First-principles data

Crystal & Space group & Method & Hole eff. mass (directional harmonic avg.) [mₑ] & Isotropic shear modulus μ (Hill approximation) [GPa] & Young's modulus (Voigt–Reuss–Hill average) [GPa] & C$_{11}$ [GPa] & C$_{12}$ [GPa] \\
\hline
ordered AlAs$_{0.25}$Sb$_{0.75}$ & I$\bar{4}$2m & PBEsol & 0.183 & 30.87 & 78.60 & 86.27 & 43.47 \\